Calculations on an O atom (in C9H24HfN3O3; bonded to O and C; accepting 2 H bonds from O) of the adsorbed product of the step O-Hf(NEtMe)3* + O3 → O-Hf(NEtMe)2(NMeCHMe-OOOH)* (earlier: Hf(NEtMe)4 binds at O-H and loses NEtMe as HNEtMe) on α-cristobalite SiO2(101) with 4.9 single silanols per nm² (coverage 0.61 per nm²) with PBEsol ΔSCF on r²SCAN+rVV10 geometries (remark: its lab check passed, but had no case like this; the product may have lower forms; less sure, as electrons probably drifted into a level that the hole pulls down) yield a binding energy Eb of the oxygen 1s level with respect to the vacuum level of the surface without adsorbates (calibrated to one measured line) of 538.40 eV and a XPS chemical shift of O 1s from the substrate component of 0.46 eV.

With PBEsol ΔSCF on r²SCAN+rVV10 geometries, we obtain for an O atom (in CHO2; bonded to C, and to Hf of the surface; one of 2 alike) of reacted HCOOH (split into CHO2 (on Hf) and H (on O)) on hydroxylated m-HfO2(-111) slab with 2.3 singly coordinated and 2.3 bridge-bonded OH groups per nm² of surface (coverage 0.76 per nm²) (remark: its lab check passed, but had no case like this; other products may be lower) a binding energy Eb of the oxygen 1s level with respect to the vacuum level of the surface without adsorbates (calibrated to one measured line) of 537.50 eV and a XPS chemical shift of O 1s from the substrate component of 2.15 eV.